Calculated properties

Within DFT-PBEsol, SnTaNbS5O (Cm) (remark: doubtful: the cell and its end members may not have kept one structure) is found to have an excess enthalpy over a mechanical mixture of Cm SnTaNbO6 and Cm SnTaNbS6 of 11.84 meV/atom.
Y2Si2Se7 (C2/m) was studied in DFT-PBEsol, where its mean atomic volume equals 27.3 Å3/atom.
Within PBEsol+DMFT, CoPdNi2 (R3m) (+2.4% biaxial strain in the (0001) plane) is found to have a calculated E_g of 0.00 eV.
manganese disulphide (MnS2) (R-3m) (+1.2% biaxial strain in the (0001) plane) was studied in PBEsol+DMFT, where its largest long-lived d-shell local moment in the paramagnetic state equals 3.182 Bohr magnetons and its largest instantaneous d-shell moment m_inst equals 3.413 Bohr magnetons.
Ag2AlGaS4 (I-4) was studied in DFT-HSE06, where its mean atomic volume equals 21.5 Å3/atom.
Within DFT-r2SCAN, Al2BP2As (P3m1) (+1% biaxial strain in the (0001) plane, other dimensions held) is found to have an average distance from each atom to its closest neighbor of 2.200 angstrom, a smallest first-neighbour distance of boron of 1.973 angstrom and a distance from boron to the furthest atom in its first coordination sphere of 1.973 angstrom.
cuprous aluminum tetrabromide (CuAlBr4) (I-4) was studied in PET-MAD-S 1.6 (machine-learned potential), where its formation energy equals -1.12 eV atom⁻¹.
Within DFT-r2SCAN, BiGaS3 (P2_1/m) is found to have a mass density of 4.688 g/cm³, an average distance from each atom to its closest neighbor of 2.382 angstrom, an a-axis lattice constant of 5.610 angstrom, a b-axis lattice constant of 3.897 angstrom, a cell parameter along the c axis of 12.31 angstrom and a β (conventional cell) of 99.42 degrees.